## As4BaCa3Ti (P-43n)
HSE06 hybrid DFT results
calculated smallest direct gap: 1.89 eV
calculated band-gap energy (incl. SOC): 1.84 eV

## IO12SbTe2 (P-1)
HSE06 hybrid DFT results
calculated smallest direct gap: 2.97 eV

## ClCoO3Sr2 (Cmme)
r2SCAN+U+rVV10 results
calculated smallest direct gap: 1.01 eV

## PbTiO3 (Pcca)
r2SCAN meta-GGA results
calculated smallest direct gap: 2.80 eV

## beta-HfS3Sr
r2SCANh results
calculated smallest direct gap: 1.57 eV
calculated band-gap energy (incl. SOC): 1.56 eV
volumetric mass density: 5.28 g/cm³
decomposition energy (negative if stable): -20 meV per atom

## CuNi2O4 (C2/c)
HSE06 hybrid DFT results
calculated smallest direct gap: 1.80 eV
volumetric mass density: 5.76 g/cm³
decomposition energy (negative if stable): 116 meV per atom

## Mg2SiO4 (P4/nmm)
r2SCAN meta-GGA results
calculated smallest direct gap: 4.34 eV
measured: Mg2SiO4 (forsterite, Pnma): band gap 7.8 eV

## BaCs2O8Te2 (Cm)
HSE06 hybrid DFT results
calculated smallest direct gap: 4.84 eV